Simulation summary

Calculations on a defect pair of a substitutional Pt dopant and a substitutional Sb dopant in Si (charge -1, atom: Sb with 3 Si at 2.53 to 2.54 Å and 1 Pt at 2.55 Å, part of the defect) with PBEsol ΔSCF on r2SCAN geometries (remark: such values missed their lab check, which had only other elements; the ground state's spin is unsure; one k-point can split like atoms by about 0.3 eV) yield a Sb 3d BE shift referenced to the antimony-on-silicon defect with charge +1 of -1.16 eV.
Calculations on P on Ge's site next to Sb on Ge's site in diamond-cubic Ge [Fd-3m] (at the measured lattice, charge 0, atom: Sb with 3 Ge at 2.62 to 2.63 Å, part of the defect) with r2SCAN ΔSCF (remark: such values missed their lab check, which had only other elements; one k-point can split like atoms by about 0.3 eV) yield a Sb 3d BE shift referenced to the antimony-on-germanium defect with charge +1 of -0.94 eV, a Sb 3d initial-state CLS vs. Sb_Ge (q = +1) of -0.97 eV and a final-state screening term in ΔEB(Sb 3d) relative to Sb_Ge(q = +1) of 0.03 eV.